Simulation summary

AuSnSbTe3 (space group P21/m), (010) surface, 4.3 Å film; HSE; calculated direct band gap: 1.275 eV
tetragonal Ni8CuRhAl10 intermetallic (space group I4/mmm, #139); MACE-MPA-0 (machine-learned potential); polycrystalline transverse sound velocity: 3.314 km s⁻¹; θ_D from elastic constants: 479.5 K
trigonal Hf3Co2Cu3 intermetallic (space group P31m, #157), Rh-on-Co substitution (Rh_Co), 1/6 substitution; r²SCAN; lattice constant a: 6.670 Å; lattice constant c: 3.206 Å; avg. dopant–NN distance (9 neighbors): 2.670 Å; volumetric strain based on volume per atom: 1.563 %
tetragonal Mn3Au4 intermetallic (space group I4/mmm, #139), (110) face, thickness t = 11.7 Å; AM05 (remark: not the ground state; doubtful: it includes the strain energy of another functional's geometry); E_surf: 1.48 J m⁻²
tetragonal Ni8In2Bi intermetallic (space group P4/mmm, #123), Co-on-Ni substitution (Co_Ni) (site 2 of 3), 1/32 substitution; r²SCAN (remark: doubtful); maximum local spin moment: 1.836 μ_B
tetragonal Sc2Ga2Al intermetallic (space group P4/mbm, #127), neutral vacancy on the Al sublattice (V_Al), supercell size: 30 atoms; HSE; electronic DOS in a window of about ±0.4 eV centered on the Fermi energy: 0.390 states/eV per atom
tetragonal RuRhCo intermetallic (space group I4mm, #107); r²SCAN (remark: doubtful); total magnetic moment per atom: 0.59 Bohr magnetons per atom
Cd2SSe (space group Pmm2); optB88-vdW; calculated max. energy gap near E_F: 0.586 eV; calculated gap between the highest occupied and lowest unoccupied levels: 0.586 eV
Cs2In2As2O (space group C2/m), Se substituting for As, 1 in 8; HSE; calculated max. energy gap near E_F: 1.396 eV; calculated gap between the highest occupied and lowest unoccupied levels: 0.000 eV
tetragonal Ta4V3Rh intermetallic (space group P4/mmm, #123), W-on-Ta substitution (W_Ta), 1/16 substitution; r²SCAN; ΔE_sub: 0.12 eV
orthorhombic Cu2SiTe3 (space group Fdd2, #43); PET-OMat-S+D3(BJ) (machine-learned potential); formation energy per atom: 0.00 eV/atom
orthorhombic BeZnS2 (beryllium zinc sulfide) (space group Pmn2_1, #31), (010) face, thickness t = 14.5 Å; HSE; IP: 6.62 eV
monoclinic WMo3S3Te5 (space group Pm, #6), neutral S-on-Te antisite defect (S_Te) (site 2 of 5), supercell size: 24 atoms; HSE; calculated max. energy gap near E_F: 0.900 eV; calculated gap between the highest occupied and lowest unoccupied levels: 0.900 eV
orthorhombic V11Pt intermetallic (space group Immm, #71), (001) face, thickness t = 12.4 Å; r2SCAN+SOC; electronic DOS in a window of about ±0.2 eV centered on the Fermi energy: 1.125 states/eV per atom
Sc3Zr3MnSb2 (space group P-62m); PBEsol+DMFT; largest screened d-shell local moment in the paramagnetic phase: 1.087 μ_B; max. instantaneous d moment: 2.307 μ_B
ZrPtGe (space group P63mc), (11-20) surface, 4.3 Å film; optPBE-vdW; workfunction: 4.61 eV
monoclinic Ba2NiB2O6 (space group C2/m, #12); r²SCAN; maximum local spin moment: 1.728 μ_B
tetragonal Ba5Zn4Ga intermetallic (space group P4/mmm, #123), (101) face, thickness t = 11.7 Å; HISS (remark: doubtful); electronic DOS in a window of about ±0.2 eV centered on the Fermi energy: 0.733 states/eV per atom
rhombohedral Ba2AuO2Br (space group R-3m, #166); r2SCAN+D4; effective mass of electrons: 0.64 m_0
monoclinic Pd6Au2Ag intermetallic (space group C2/m, #12), (100) face, thickness t = 8.4 Å; SevenNet-l3i5 (machine-learned potential); E_surf: 1.36 J m⁻²
monoclinic In7GaAs7Sb (space group Cm, #8); GGA-PBEsol; calculated gap between the highest occupied and lowest unoccupied levels: 0.000 eV
monoclinic Lu2ZnO4 (lutetium zinc oxide) (space group C2/m, #12), neutral vacancy on the O sublattice (V_O) (site 3 of 4), supercell size: 28 atoms; r2SCAN+D3(BJ); calculated max. energy gap near E_F: 2.569 eV; calculated gap between the highest occupied and lowest unoccupied levels: 2.569 eV
tetragonal Ta3Mo2Rh intermetallic (space group P4/mmm, #123), Fe-on-Mo substitution (Fe_Mo), 1/8 substitution; GGA-PBEsol; electronic DOS in a window of about ±0.4 eV centered on the Fermi energy: 0.657 states/eV per atom; spin polarization near E_F: 1.47 %; total spin magnetic moment of the cell: 0.147 μ_B; maximum local spin moment: 0.234 μ_B
trigonal Mg6PtGa2 intermetallic (space group P31m, #157); BLYP; electronic DOS in a window of about ±0.4 eV centered on the Fermi energy: 0.353 states/eV per atom